{"formula": "PtSc6Se2", "sg": "P-62m", "xc": "r2SCAN meta-GGA", "Pt local moment [μ_B]": 0.03}
{"formula": "ordered Cs0.5Rb0.5EuSb", "sg": "P4mm", "xc": "r2SCAN+rVV10", "Eu local moment [μ_B]": 6.92}
{"formula": "Co3MnAs4", "sg": "P2/m", "xc": "r2SCAN meta-GGA", "Mn local moment [μ_B]": 3.56}
{"formula": "N2H8MnF6", "sg": "P63mc", "xc": "r2SCAN+U+rVV10", "Mn local moment [μ_B]": 2.50}
{"formula": "AmLi8O6", "sg": "R-3", "xc": "r2SCAN meta-GGA", "Am local moment [μ_B]": 4.62, "O local moment [μ_B]": -0.03}
{"formula": "CrMnAgCl6", "sg": "P-31c", "xc": "r2SCAN+U", "Mn local moment [μ_B]": 4.49, "Cr local moment [μ_B]": 2.78}
{"formula": "K2Np(PO4)2", "sg": "P-3", "xc": "r2SCAN+U", "Np local moment [μ_B]": 2.64}
{"formula": "AgPt9Fe2", "sg": "P4/mmm", "xc": "r2SCAN meta-GGA", "Fe local moment [μ_B]": 3.55}